## amorphous Ta4N with one Ta atom replaced by Na, mean value over the sites sampled
r2SCAN results
remark: a learned potential made the glass
Bader charge of Na: 0.73 e
Bader volume of Na: 6.8 Å³
magnetic moment of Na: 0 μB
distance from Na to its nearest atom: 2.25 Å

## wurtzite GaN [P63mc, no. 186], point defect Ir_Ga, charge +2, atom: N with 1 Ir at 1.93 Å and 3 Ga at 2.02 Å, 1.9 Å from the defect
HSE06 ΔSCF on r2SCAN geometries results
remark: such values missed their lab check
core-level N 1s binding-energy shift (relative to the perfect crystal): 1.84 eV

## one Si atom on free-standing pristine monolayer 1H-WS2, where it lands
HSE06-D3(BJ) on r2SCAN+rVV10 geometries results
net spin moment: 2 μB
theoretical gap between the filled and empty levels at Γ (in a periodic sheet of 81 atoms): 1.32 eV

## near-interfacial V_O in an amorphous La2O3/SiO2 bilayer, both layers amorphous, depth 4.1 Å in a-La2O3 from interface 1, site with 4 La bonds, Fermi level at the a-La2O3 valence-band maximum, referenced to O2 molecules
HISS results
remark: one site in one model; a nearby site is lower; a lower state of another sort isn't counted; a lower structure may be missing; not checked against measurements
formation energy (charge +2): -2.00 eV

## InGaZnO4 [P2/m, no. 10], Li_Zn–N_O, ordered-cation cell, O site, neighbours 2 Ga + 2 Zn, d_avg = 2.03 Å, M = 2 μB (q = +2), M = 1 μB (q = +1), metastable at q = +2
r2SCAN results
remark: one charge is never the lowest (negative U); one charge would lose its carrier to a band; such values missed their lab check
effective phonon energy (charge +2, along the +2/+1 configuration coordinate): 19 meV
relaxation energy (charge +1, from the geometry of charge +2): 1.35 eV
Huang Rhys factor (charge +1, from the geometry of charge +2): 49
effective phonon energy (charge +1, along the +2/+1 configuration coordinate): 24 meV

## amorphous oxide with a metal composition of In:Ga:Zn = 2:1:3, O atom (bonded to 1 In, 1 Ga and 1 Zn; 3.76 Å from the defect) at interstitial H (charge +1; as a hydroxyl; nearest metals Zn at 2.4 Å, In at 2.7 Å, In at 2.7 Å, Zn at 2.9 Å and Zn at 3.0 Å)
LAK on r2SCAN geometries results
remark: such values missed their lab check; a learned potential made the glass
quadrupole coupling C_Q of ¹⁷O: 4.86 MHz

## monoclinic HfO2 [P21/c, no. 14], W_Hf–Y_Hf, charge 0, spin 1/2, about C1 symmetry, nucleus: W with 7 O at 1.92 to 2.22 Å, part of the defect and with the most spin
DD-PBE0 on HSE06 geometries results
remark: transition-metal guests' couplings missed their lab check; the orbital term is left out, and may be large; the isotropic part lacks core polarization
axial ¹⁸³W hyperfine coupling b (A∥ = a + 2b): 37.2 MHz

## gaseous ScCl3(NHMe2), name: trichloro(dimethylamine)scandium
G0W0@ωB97X-D3(BJ)//ωB97X-D3(BJ) results
remark: not checked against measurements
binding energy of occupied level 1 (counted from the highest, with levels of like energy grouped): 11.1 eV
binding energy of occupied level 2 (counted from the highest, with levels of like energy grouped): 11.5 eV
binding energy of occupied level 3 (counted from the highest, with levels of like energy grouped): 11.7 eV
binding energy of occupied level 4 (counted from the highest, with levels of like energy grouped): 12.1 eV
binding energy of occupied level 5 (counted from the highest, with levels of like energy grouped): 12.2 eV
binding energy of occupied level 6 (counted from the highest, with levels of like energy grouped): 12.7 eV